Calculated properties

- Ba₂MnZnO₂SeS (P3m1), spins alternating (0001) planes: evGW0@r2SCAN theoretical smallest direct gap 2.095 eV
- lutetium sulfide (R-3m), on the lattice of Sc2S3: HSE06+D3 theoretical smallest direct gap 3.089 eV, median energy of the optical transitions 6.915 eV
- Y₃InS₆ (Cmc2₁), on the lattice of Bi3InS6: DFT (r2SCAN) theoretical smallest direct gap 2.808 eV
- CdI2-type SiS2 (P-3m1): HSE06+D3(BJ) theoretical smallest direct gap 2.906 eV
- ScZrTaO₆ (P-31c): TPSS theoretical smallest direct gap 3.757 eV
- C₄H₂₀Cl₆Ir₂O₆ (P-1), +3% uniaxial strain along [100]: HSE12 theoretical smallest direct gap 4.313 eV
- Ag₂ScGaS₄ (I-42m): GW (G₀W₀@r2SCAN) theoretical smallest direct gap 2.732 eV
- LiAgC₂N₂ (R-3m): hybrid DFT (HSE06) theoretical smallest direct gap 3.200 eV, median energy of the optical transitions 8.313 eV